Computed values

Task: estimate the rev-vdW-DF2//r2SCAN+rVV10 result for the reaction HfCl4 → HfCl3* + Cl* at a full inhibitor layer of acetylacetone (enol) (bound by Hacac → C5H7O2* + ½ H2; 2.7 per nm²) on bare cobalt(0001) (1.47 nm² cell) (remark: not checked against measurements; from a constrained structure, not a true saddle; the inhibitors move aside, over an unknown barrier; the top may be a constrained point on the way into the layer).
Answer: apparent barrier (transition state vs. separated reactants) -0.30 eV, activation energy from the adsorbed state 0.03 eV and transition-state destabilization by the inhibitor (positive if raised), inhibited minus uninhibited surface at their respective best sites 1.44 eV

Task: estimate the rev-vdW-DF2//r2SCAN+rVV10 result for the reaction O-H* + SiCl4 → O-SiCl3* + HCl on amorphous SiO2 with 4.1 OH per nm² (1.45 nm² cell) (remark: r2SCAN+rVV10 missed its lab check on barriers; one patch of a glass that a learned potential made; the slab has a lower form).
Answer: apparent barrier (transition state vs. separated reactants) 0.58 eV